PET-OMAD-S (machine-learned potential) run on Ru2CaP2 (I4/mmm, No. 139) finished: G_VRH = 80.64 GPa, VRH-averaged elastic modulus E = 195.5 GPa, C11 = 285.3 GPa, C12 = 101.1 GPa, C13 = 62.82 GPa, C33 = 114.4 GPa